Computed values

1. InVTiC [P-3m1, No. 164]: PET-OMAD-S (machine-learned potential) Hill shear modulus 88.67 GPa, polycrystalline Young's modulus (Hill) 218.5 GPa, elastic stiffness coefficient c11 256.8 GPa, elastic stiffness coefficient c12 71.70 GPa, elastic stiffness coefficient c13 81.38 GPa, elastic stiffness coefficient c33 240.4 GPa
2. Sn2GeS2Se4 [P3m1, No. 156]: PET-OMAD-S+D3(BJ) (machine-learned potential) (remark: doubtful: it relaxed to a cell whose proportions differ from the given one's by over 8%) Hill shear modulus 21.39 GPa, polycrystalline Young's modulus (Hill) 55.66 GPa, elastic stiffness coefficient c11 114.4 GPa, elastic stiffness coefficient c12 42.36 GPa, elastic stiffness coefficient c13 32.16 GPa, elastic stiffness coefficient c33 41.02 GPa
3. VLi2KSe4 [I-42m, No. 121]: PET-MAD-S 1.6+D3(BJ) (machine-learned potential) Hill shear modulus 11.66 GPa, polycrystalline Young's modulus (Hill) 30.65 GPa, elastic stiffness coefficient c11 53.16 GPa, elastic stiffness coefficient c12 24.52 GPa, elastic stiffness coefficient c13 18.00 GPa, elastic stiffness coefficient c33 31.84 GPa
4. Sn3SSe2 [C2/m, No. 12]: PET-OMat-S (machine-learned potential) Hill shear modulus 22.62 GPa, polycrystalline Young's modulus (Hill) 58.95 GPa, Poisson's ratio (Voigt–Reuss–Hill average) 0.303, longitudinal sound velocity vl (polycrystalline) 3.769 km s⁻¹, transverse wave speed cT in a polycrystalline solid 2.004 km s⁻¹, θD from elastic constants 222.7 K
5. Li4OI2 [I4/mmm, No. 139]: PET-OMAD-S (machine-learned potential) Hill shear modulus 23.87 GPa, polycrystalline Young's modulus (Hill) 55.58 GPa, elastic stiffness coefficient c11 52.37 GPa, elastic stiffness coefficient c12 21.25 GPa, elastic stiffness coefficient c13 16.09 GPa, elastic stiffness coefficient c33 40.10 GPa
6. InAlBSb3 [Pmn21]: GGA-PBEsol Hill shear modulus 32.09 GPa, polycrystalline Young's modulus (Hill) 80.94 GPa, Poisson's ratio (Voigt–Reuss–Hill average) 0.261, empirically estimated Vickers hardness 4.846 GPa, longitudinal sound velocity vl (polycrystalline) 4.274 km s⁻¹, transverse wave speed cT in a polycrystalline solid 2.430 km s⁻¹
7. MgHg4STe4 [Imm2]: GGA-PBEsol Hill shear modulus 13.74 GPa, polycrystalline Young's modulus (Hill) 37.28 GPa, Poisson's ratio (Voigt–Reuss–Hill average) 0.357, longitudinal sound velocity vl (polycrystalline) 2.945 km s⁻¹, transverse wave speed cT in a polycrystalline solid 1.390 km s⁻¹, θD from elastic constants 146.7 K
8. HgYCsBr6 [P312, No. 149]: GGA-PBEsol Hill shear modulus 3.25 GPa, polycrystalline Young's modulus (Hill) 8.93 GPa, elastic stiffness coefficient c11 21.55 GPa, elastic stiffness coefficient c12 12.68 GPa, elastic stiffness coefficient c13 9.45 GPa
9. Cd4SSeTe2 [I-42m, No. 121]: Stillinger-Weber (force field) Hill shear modulus 25.47 GPa, polycrystalline Young's modulus (Hill) 64.98 GPa, elastic stiffness coefficient c11 74.87 GPa, elastic stiffness coefficient c12 32.50 GPa, elastic stiffness coefficient c13 35.71 GPa, elastic stiffness coefficient c33 77.46 GPa
10. HgCs2F5 [P4/mmm, No. 123]: PET-MAD-S 1.6 (machine-learned potential) Hill shear modulus 9.29 GPa, polycrystalline Young's modulus (Hill) 24.22 GPa, elastic stiffness coefficient c11 32.79 GPa, elastic stiffness coefficient c12 6.77 GPa, elastic stiffness coefficient c13 14.20 GPa, elastic stiffness coefficient c33 60.30 GPa
11. AlAg4 [Immm, No. 71]: PET-OMAD-S (machine-learned potential) Hill shear modulus 28.27 GPa, polycrystalline Young's modulus (Hill) 78.16 GPa, Poisson's ratio (Voigt–Reuss–Hill average) 0.382, longitudinal sound velocity vl (polycrystalline) 3.988 km s⁻¹, transverse wave speed cT in a polycrystalline solid 1.742 km s⁻¹, θD from elastic constants 230.8 K
12. half-Heusler BiRhHf: SevenNet-l3i5+D3(BJ) (machine-learned potential) Hill shear modulus 35.13 GPa, polycrystalline Young's modulus (Hill) 97.51 GPa, elastic stiffness coefficient c11 190.6 GPa, elastic stiffness coefficient c12 122.1 GPa, elastic stiffness coefficient c44 35.74 GPa, Poisson's ratio (Voigt–Reuss–Hill average) 0.388
13. Li2MgSiSe4 [I-42m, No. 121]: PET-OMAD-S (machine-learned potential) Hill shear modulus 14.91 GPa, polycrystalline Young's modulus (Hill) 39.47 GPa, elastic stiffness coefficient c11 55.58 GPa, elastic stiffness coefficient c12 35.56 GPa, elastic stiffness coefficient c13 27.62 GPa, elastic stiffness coefficient c33 46.10 GPa
14. rock-salt lanthanum monoselenide [Fm-3m, No. 225]: PET-OMAD-S (machine-learned potential) Hill shear modulus 18.89 GPa, polycrystalline Young's modulus (Hill) 52.79 GPa, elastic stiffness coefficient c11 181.2 GPa, elastic stiffness coefficient c12 37.69 GPa, elastic stiffness coefficient c44 4.12 GPa, Poisson's ratio (Voigt–Reuss–Hill average) 0.397
15. NaAlSnSe4 [I-4]: GGA-PBEsol Hill shear modulus 8.39 GPa, polycrystalline Young's modulus (Hill) 21.83 GPa, elastic stiffness coefficient c11 36.22 GPa, elastic stiffness coefficient c12 9.50 GPa, elastic stiffness coefficient c13 15.12 GPa, elastic stiffness coefficient c33 18.87 GPa
16. Pt4Ti4GeSi3 [I-42m, No. 121]: PET-OMAD-S (machine-learned potential) Hill shear modulus 66.41 GPa, polycrystalline Young's modulus (Hill) 176.3 GPa, elastic stiffness coefficient c11 231.3 GPa, elastic stiffness coefficient c12 139.2 GPa, elastic stiffness coefficient c13 139.2 GPa, elastic stiffness coefficient c33 231.6 GPa
17. VTi3CN3 [P4mm, No. 99]: PET-MAD-S 1.6 (machine-learned potential) Hill shear modulus 154.2 GPa, polycrystalline Young's modulus (Hill) 385.2 GPa, elastic stiffness coefficient c11 458.8 GPa, elastic stiffness coefficient c12 203.5 GPa, elastic stiffness coefficient c13 112.0 GPa, elastic stiffness coefficient c33 533.8 GPa
18. Sn2GeSi5 [R3m]: GGA-PBEsol Hill shear modulus 39.63 GPa, polycrystalline Young's modulus (Hill) 100.2 GPa, elastic stiffness coefficient c11 122.5 GPa, elastic stiffness coefficient c12 46.95 GPa, elastic stiffness coefficient c13 36.94 GPa, elastic stiffness coefficient c33 150.0 GPa
19. Hg2Mg2S2SeTe [Cm, No. 8]: MACE-MPA-0 (machine-learned potential) Hill shear modulus 14.49 GPa, polycrystalline Young's modulus (Hill) 38.88 GPa, Γ-point frequency of the computational cell's topmost phonon branch 297.1 cm⁻¹, enthalpy of mixing ΔH_mix from the Cm end members Hg4S2SeTe and Mg4S2SeTe 8.251 meV atom⁻¹, Poisson's ratio (Voigt–Reuss–Hill average) 0.341, longitudinal sound velocity vl (polycrystalline) 3.397 km s⁻¹
20. GaIn3Zn2O8 [R-3m, No. 166]: GGA-PBEsol Hill shear modulus 64.05 GPa, polycrystalline Young's modulus (Hill) 168.9 GPa, elastic stiffness coefficient c11 247.0 GPa, elastic stiffness coefficient c12 114.3 GPa, elastic stiffness coefficient c13 103.3 GPa
21. Nb3W5 [P-4m2, No. 115]: GGA-PBEsol Hill shear modulus 74.07 GPa, polycrystalline Young's modulus (Hill) 202.8 GPa, elastic stiffness coefficient c11 483.6 GPa, elastic stiffness coefficient c12 146.0 GPa, elastic stiffness coefficient c13 148.6 GPa, elastic stiffness coefficient c33 463.3 GPa
22. InYF4 [C2/c, No. 15]: PET-MAD-S 1.6 (machine-learned potential) Hill shear modulus 15.16 GPa, polycrystalline Young's modulus (Hill) 35.22 GPa, Poisson's ratio (Voigt–Reuss–Hill average) 0.162, longitudinal sound velocity vl (polycrystalline) 2.995 km s⁻¹, transverse wave speed cT in a polycrystalline solid 1.903 km s⁻¹, θD from elastic constants 235.6 K
23. Co3VS4 [P-43m, No. 215]: PET-OMat-S (machine-learned potential) Hill shear modulus 14.87 GPa, polycrystalline Young's modulus (Hill) 40.30 GPa, elastic stiffness coefficient c11 90.92 GPa, elastic stiffness coefficient c12 24.05 GPa, elastic stiffness coefficient c44 8.04 GPa, Poisson's ratio (Voigt–Reuss–Hill average) 0.355
24. Sc4GaAl3N8 [R3m]: PET-MAD-S 1.6 (machine-learned potential) Hill shear modulus 163.8 GPa, polycrystalline Young's modulus (Hill) 397.3 GPa, elastic stiffness coefficient c11 467.8 GPa, elastic stiffness coefficient c12 133.6 GPa, elastic stiffness coefficient c13 85.86 GPa, elastic stiffness coefficient c33 530.3 GPa
25. Rh3ScY2 [P4/mmm, No. 123]: PET-OMAD-S (machine-learned potential) Hill shear modulus 36.44 GPa, polycrystalline Young's modulus (Hill) 99.21 GPa, elastic stiffness coefficient c11 157.9 GPa, elastic stiffness coefficient c12 93.33 GPa, elastic stiffness coefficient c13 102.4 GPa, elastic stiffness coefficient c33 162.1 GPa
26. half-Heusler RhScTe: PET-OMAD-S (machine-learned potential) Hill shear modulus 39.37 GPa, polycrystalline Young's modulus (Hill) 105.0 GPa, elastic stiffness coefficient c11 151.2 GPa, elastic stiffness coefficient c12 81.58 GPa, elastic stiffness coefficient c44 42.74 GPa, Poisson's ratio (Voigt–Reuss–Hill average) 0.333
27. RuPSe [P21/c, No. 14]: r²SCAN Hill shear modulus 113.3 GPa, polycrystalline Young's modulus (Hill) 276.5 GPa, Poisson's ratio (Voigt–Reuss–Hill average) 0.220, longitudinal sound velocity vl (polycrystalline) 6.660 km s⁻¹, transverse wave speed cT in a polycrystalline solid 3.990 km s⁻¹
28. BiTl4 [P-3m1, No. 164]: PET-OMat-S (machine-learned potential) Hill shear modulus 3.10 GPa, polycrystalline Young's modulus (Hill) 8.99 GPa, elastic stiffness coefficient c11 32.91 GPa, elastic stiffness coefficient c12 30.54 GPa, elastic stiffness coefficient c13 24.45 GPa, elastic stiffness coefficient c33 43.07 GPa
29. Mo3Nb2Al [Cmmm, No. 65]: MACE-MPA-0 (machine-learned potential) Hill shear modulus 59.11 GPa, polycrystalline Young's modulus (Hill) 162.1 GPa, Poisson's ratio (Voigt–Reuss–Hill average) 0.371, longitudinal sound velocity vl (polycrystalline) 5.836 km s⁻¹, transverse wave speed cT in a polycrystalline solid 2.643 km s⁻¹, θD from elastic constants 349.4 K
30. Pd9AlMn2 [P-3m1, No. 164]: MACE-MPA-0 (machine-learned potential) Hill shear modulus 53.91 GPa, polycrystalline Young's modulus (Hill) 143.6 GPa, Γ-point frequency of the computational cell's topmost phonon branch 209.4 cm⁻¹, enthalpy of mixing ΔH_mix from the Pm-3m end members MnPd3 and AlPd3 -2.817 meV atom⁻¹, Poisson's ratio (Voigt–Reuss–Hill average) 0.332, longitudinal sound velocity vl (polycrystalline) 4.647 km s⁻¹
31. CoAl2 [P4/mmm]: SevenNet-l3i5 (machine-learned potential) Hill shear modulus 67.95 GPa, polycrystalline Young's modulus (Hill) 173.0 GPa, Γ-point frequency of the computational cell's topmost phonon branch 375.5 cm⁻¹, Poisson's ratio (Voigt–Reuss–Hill average) 0.273, longitudinal sound velocity vl (polycrystalline) 7.199 km s⁻¹, transverse wave speed cT in a polycrystalline solid 4.022 km s⁻¹
32. V2Cu4RbCsS8 [Pm, No. 6]: LC-ωPBE Hill shear modulus 11.98 GPa, polycrystalline Young's modulus (Hill) 30.63 GPa, Γ-point frequency of the computational cell's topmost phonon branch 522.1 cm⁻¹, Poisson's ratio (Voigt–Reuss–Hill average) 0.278, longitudinal sound velocity vl (polycrystalline) 3.263 km s⁻¹, transverse wave speed cT in a polycrystalline solid 1.810 km s⁻¹